DFT results

According to AM05, IrNi3Co6Al2 [P3m1] (remark: doubtful: it includes the strain energy of another functional's geometry) has a formation energy per atom of -0.1 eV per atom.
According to PBEsol, Cd4 Ge3 Sr1 [#123] has a formation energy per atom of -0.2 eV per atom.
At the mBEEF level, Li3AsSSe3 [Cc] (remark: doubtful: it includes the strain energy of another functional's geometry) shows a formation energy per atom of -0.7 eV per atom.
According to LDA, ordered Ge0.875Si0.125 [#215] has a formation energy per atom of 0.0 eV per atom.
According to PBEsol, Ag4 Co3 Cu1 [#123] has a formation energy per atom of 0.4 eV per atom.
At the PET-OMat-S (machine-learned potential) level, FePt9Cu2 [P4/mmm] shows a formation energy per atom of -0.2 eV per atom.
According to PBEsol, Nb1 Si1 V2 [#40] has a formation energy per atom of -0.4 eV per atom.
At the SOGGA level, Cr1 F6 Pt1 [#2] (FM) (remark: doubtful: it includes the strain energy of another functional's geometry) shows a formation energy per atom of -1.8 eV per atom.